DFT results

With DFT-r2SCAN, we obtain for PbF2 (Fm-3m) a Hill-averaged Poisson ratio of 0.356, a longitudinal wave velocity of the polycrystalline aggregate of 3.744 km/s, a transverse acoustic velocity vT in polycrystalline form of 1.770 km/s and an elastic Debye temperature θD of 229.3 K. In experiments on it, the Poisson's ratio is 0.33 (β), the longitudinal speed of sound is 3.431 km/s (fluorite, single crystal, 300 K, Hill average of single-crystal constants, ultrasonic pulse), the transverse speed of sound is 1.7 km/s (fluorite, 298 K, Hill average of single-crystal elastic constants, resonance) and the Debye temperature is 230 K (fluorite, low-temperature limit).

Calculations on Sn₃SeTe₂ (C2/m) (at the lattice parameters of Ge₃SeTe₂) with DFT-r2SCAN yield a D(E) averaged from about 0.4 eV below to about 0.4 eV above EF of 0.156 states/eV per atom.

With DFT (LDA), we obtain for TlAlF4 (C2/c) a calculated Eg of 4.3 eV.

With DFT-PBE, we obtain for AgLa₃GeS₇ (P6₃) (biaxially strained by -2% in the (0001) plane) a hole effective mass mh* harmonically averaged over directions of 0.989 m_e, a strain energy Es of 5.533 meV/atom and a mean in-plane normal stress in the tension-positive convention of -1.767 GPa.